We ran r²SCAN+D3(BJ) on NbHgI4 [C2/m, monoclinic] and found that its mass per unit volume is 5.906 g/cc, its average nearest-neighbour interatomic distance is 2.874 angstrom, its lattice constant a is 14.73 angstrom, its cell parameter along the b axis is 3.853 angstrom, its unit-cell parameter c is 8.878 angstrom and its interaxial angle β in the conventional cell is 116.6 degrees. We ran DFT-r2SCAN on PtIr5Al6 [Cmmm] and found that its mass per unit volume is 13.38 g/cc, its average nearest-neighbour interatomic distance is 2.598 angstrom, its lattice constant a is 4.125 angstrom, its cell parameter along the b axis is 12.38 angstrom, its unit-cell parameter c is 6.407 angstrom and its average of the 8 shortest interatomic distances from the Ir site is 2.607 angstrom. We ran DFT-r2SCAN on Mn4HgGaC2 [P-6m2, hexagonal] and found that its mass per unit volume is 8.769 g/cc, its average nearest-neighbour interatomic distance is 2.189 angstrom, its lattice constant a is 2.950 angstrom, its unit-cell parameter c is 12.91 angstrom and its average of the 12 shortest interatomic distances from the Hg site is 2.918 angstrom. When HfCr2N [Cmmm, orthorhombic] is calculated with DFT-r2SCAN, the mass per unit volume is 10.06 g/cc, the average nearest-neighbour interatomic distance is 2.027 angstrom, the cell parameter along the b axis is 7.534 angstrom, the unit-cell parameter c is 2.979 angstrom and the average of the 2 shortest interatomic distances from the Cr site is 1.976 angstrom. When LuGeSi [Cmcm, orthorhombic] is calculated with DFT-PBEsol, the mass per unit volume is 8.225 g/cc, the average nearest-neighbour interatomic distance is 2.647 angstrom, the lattice constant a is 3.918 angstrom, the cell parameter along the b axis is 15.15 angstrom, the unit-cell parameter c is 3.752 angstrom and the average of the 10 shortest interatomic distances from the Lu site is 2.915 angstrom. We ran DFT-r2SCAN on Ta7Co [Im-3m, cubic] and found that its mass per unit volume is 16.18 g/cc, its average nearest-neighbour interatomic distance is 2.806 angstrom, its lattice constant a is 6.480 angstrom and its average of the 8 shortest interatomic distances from the Ta site is 2.806 angstrom. We ran DFT-PBEsol on GaBiTe2 [P-1, triclinic] and found that its mass per unit volume is 7.511 g/cc, its average nearest-neighbour interatomic distance is 2.901 angstrom, its lattice constant a is 4.047 angstrom, its cell parameter along the b axis is 7.388 angstrom, its unit-cell parameter c is 8.366 angstrom and its average of the 4 shortest interatomic distances from the Te site is 2.943 angstrom. We ran DFT-r2SCAN on ordered La3Ga0.75Al0.25 [P4/mmm, tetragonal] and found that its mass per unit volume is 6.529 g/cc, its average nearest-neighbour interatomic distance is 3.490 angstrom, its lattice constant a is 4.938 angstrom, its unit-cell parameter c is 19.85 angstrom and its average of the 12 shortest interatomic distances from the Ga site is 3.493 angstrom.